Q: What does hybrid DFT (HSE06) give for the Rh-Pt-Ni compound Rh5PtNi4 (P3m1) (uniaxially strained by -2.4% along [0001]) (remark: doubtful: the cells may be in different spin or electronic states, so their differences needn't come from the stated change)?
A: The magnetic moment is 0.8 μB/atom.

Q: What does HISS give for Sc4TiCd5 (P4/mmm) (+1% biaxial strain in the (110) plane, other dimensions held)?
A: The magnetic moment is 0.1 μB/atom.

Task: estimate the r2SCAN+D3(BJ) result for O (P4_2/mnm) (pressure: 3 GPa).
Answer: magnetic moment 1.0 μB/atom

Task: estimate the hybrid DFT (HSE06) result for RuCo3Ge3Si (R3).
Answer: magnetic moment 0.4 μB/atom